First-principles data

Task: estimate the r2SCAN+U+rVV10 result for triclinic Co3O5Te (P-1).
Answer: formation energy -1.08 eV per atom

Task: estimate the r2SCAN+U result for rhombohedral Co2CrO6Os (R-3).
Answer: formation energy -1.50 eV per atom

Q: What does DFT (r2SCAN) give for CuZr2MoN4 (P1)?
A: The formation energy is -1.09 eV per atom.

Task: estimate the r2SCAN+rVV10 result for Na15Sn4ReO18F2 (P-1).
Answer: formation energy -2.03 eV per atom

Task: estimate the r2SCAN+U result for trigonal CoI2O9 (P-3c1).
Answer: formation energy -0.24 eV per atom

Q: What does HSE06+D3 give for MgGeO2(OH)2 (P21)?
A: The formation energy is -1.82 eV per atom.

Task: estimate the hybrid DFT (HSE06) result for orthorhombic LaNaO6Tc2 (Pmc21).
Answer: formation energy -2.18 eV per atom

Measurements on AlN (P63mc) find a formation enthalpy of -318 kJ/mol, or -1.648 eV/atom (298.15 K).
Q: What does DFT (r2SCAN) give for cubic AlN (Fd-3)?
A: The formation energy is -1.28 eV per atom.

Task: estimate the r2SCAN+U result for Ba8Mn3Os4WO24 (R-3m).
Answer: formation energy -2.43 eV per atom

Q: What does r2SCAN+rVV10 give for Sc2Te2S (C2/m)?
A: The formation energy is -1.68 eV per atom.

Task: estimate the r2SCAN+rVV10 result for RhInSb2 (Immm).
Answer: formation energy -0.31 eV per atom

Q: What does r2SCAN+rVV10 give for orthorhombic AlNa5S4 (Pmc21) (no spin)?
A: The formation energy is -1.34 eV per atom.

Q: What does DFT (r2SCAN) give for hexagonal Fe5GeZr (P63/mmc)?
A: The formation energy is 0.07 eV per atom.

Q: What does DFT (r2SCAN) give for orthorhombic CGa5 (Aem2)?
A: The formation energy is 0.03 eV per atom.

Task: estimate the r2SCAN+rVV10 result for triclinic Nb2Se5Ta (P1).
Answer: formation energy -0.99 eV per atom

Q: What does DFT (r2SCAN) give for Cd3Be2O5 (I4/mmm)?
A: The formation energy is -1.68 eV per atom.

Task: estimate the DFT (r2SCAN) result for GaHf2O4 (P1).
Answer: formation energy -3.17 eV per atom

Q: What does DFT (r2SCAN) give for monoclinic Ca3O5Zr (C2/m)?
A: The formation energy is -3.38 eV per atom.

Q: What does DFT (r2SCAN) give for trigonal MnNiO2 (P3m1)?
A: The formation energy is -1.44 eV per atom.

Task: estimate the DFT (r2SCAN) result for rhombohedral DyN2Zr3 (R-3m).
Answer: formation energy -1.25 eV per atom

Q: What does r2SCAN+rVV10 give for Al2TeS5 (P1)?
A: The formation energy is -0.73 eV per atom.

Q: What does hybrid DFT (HSE06) give for monoclinic CoLi2O12P4 (P2/c)?
A: The formation energy is -2.25 eV per atom.

Task: estimate the DFT (r2SCAN) result for MgFeGe (Pnnm).
Answer: formation energy 0.04 eV per atom

Task: estimate the r2SCAN+rVV10 result for tetragonal F7ScZr (I4/mmm).
Answer: formation energy -4.07 eV per atom